An O atom (bonded to 1 In, 1 Ga and 2 Zn; to 1 In, 2 Ga and 1 Zn without the defect; 3.66 Å from the defect) at interstitial H (charge -1; as a hydroxyl; nearest metals Ga at 2.4 Å, In at 2.5 Å, Zn at 2.6 Å, In at 2.6 Å and Ga at 3.5 Å) in amorphous InGaZnO4 (cooled at 3 K/ps) was studied in r²SCAN (remark: not checked against measurements; a learned potential made the glass; metals trap two of the electrons, and in HSE06 such forms are almost never as stable as charge +1; includes a lasting rearrangement of the glass; without the cell's charged background, about 0.2 eV higher per unit of positive charge; with the core hole its sign may differ), where its initial-state O 1s core-level shift (CLS) from the mean O binding energy in the defect-free film equals 0.53 eV and its O 1s binding energy shift in the initial-state approximation, relative to the same atom without the defect equals 0.73 eV.